Calculated properties

We ran hybrid DFT (HSE06) on a sheet of SbGaSe2Te (remark: doubtful) and found that its ionization potential is 5.9 eV.

We ran rigid-ion Morse (force field) on BaSr<sub>2</sub>CaO<sub>4</sub> in P4/mmm and found that its shear modulus (VRH average) is 39.93 GPa, its E$_{VRH}$ is 101.5 GPa, its highest Γ-point phonon frequency of the simulation cell is 479.2 cm⁻¹, its VRH Poisson's ratio is 0.271, its speed of sound (longitudinal, polycrystalline) is 5.031 km/s and its aggregate shear-wave velocity V$_{S}$ is 2.822 km/s.